[GGA-PBEsol] cubic Nb2BiNaO6 in Fm-3m, #225: ΔEf = -2.16 eV/atom
[GGA-PBE] monoclinic CoSb2: ΔEf = -0.17 eV/atom [lab value: formation enthalpy -54 kJ/mol (298 K)]
[AM05] cubic FeCo in Pm-3m, #221: ΔEf = -0.03 eV/atom
[GGA-PBE] orthorhombic NiPtCoRu in Pmmm, #47 (remark: doubtful): ΔEf = 0.09 eV/atom
[PET-OMAD-S (machine-learned potential)] Cu3As in P63/mmc: ΔEf = 0.12 eV/atom [lab value: Cu3As (phase not stated): formation enthalpy -2.8 kcal/mol (298 K)]
[GGA-PBE] trigonal AgSbSe2 in P3m1, #156: ΔEf = -0.12 eV/atom [lab value: AgSbSe2 (Fm-3m): formation enthalpy -91 kJ/mol, or -0.236 eV/atom (298 K, EMF)]
[r²SCAN] SiC in P-6m2: ΔEf = 1.12 eV/atom [lab value: SiC (3C, F-43m): formation enthalpy -62.7 kJ/mol (298 K)]
[GGA-PBEsol] Zr2WC in P63/mmc: ΔEf = -0.16 eV/atom
[GGA-PBE] orthorhombic CoFeB2 in Pmn21, #31: ΔEf = -0.37 eV/atom
[GGA-PBEsol] cubic AlCuRu in F-43m, #216: ΔEf = 0.25 eV/atom
[GGA-PBEsol] hexagonal TaInC2 in P63mc, #186: ΔEf = 0.50 eV/atom
[r²SCAN] monoclinic CuSnSi2O6 in C2/c, #15: ΔEf = -2.19 eV/atom
[PET-OMat-S (machine-learned potential)] SnSSe, sheet: ΔEf = -0.35 eV/atom
[vdW-DF] monoclinic ordered Ta0.6Nb0.4C in C2/m, #12 (remark: doubtful: it includes the strain energy of another functional's geometry): ΔEf = -0.68 eV/atom
[MACE-MPA-0 (machine-learned potential)] IrNiSi4 in R-3m: ΔEf = -0.42 eV/atom
[GGA-PBE] monoclinic VLiP3O10H in C2, #5 (remark: doubtful: it includes the strain energy of another functional's geometry): ΔEf = -2.08 eV/atom
[GGA-PBEsol] monoclinic NiPdGeSi in Pm, #6: ΔEf = -0.51 eV/atom
[GGA-PBE] orthorhombic Zr3Sr2BaO9 in Cmmm, #65: ΔEf = -3.29 eV/atom
[MACE-MPA-0 (machine-learned potential)] hexagonal CuCo in P63/mmc, #194: ΔEf = 0.14 eV/atom
[GGA-PBEsol] CrMoO6 in P4/mmm (remark: doubtful): ΔEf = -1.60 eV/atom
[DFT-LDA] hexagonal MoSeTe in P63mc, #186: ΔEf = -0.49 eV/atom
[GGA-PBEsol] gamma'-MoC in P63/mmc, #194: ΔEf = -0.12 eV/atom [lab value: MoC (phase not stated): formation enthalpy -28.5 kJ/mol (298.15 K)]
[GGA-PBE] InGaAl2S6 in Cm: ΔEf = -0.78 eV/atom
[PET-OMAD-S (machine-learned potential)] tetragonal Cu2K2SeTe in P4mm, #99: ΔEf = -0.54 eV/atom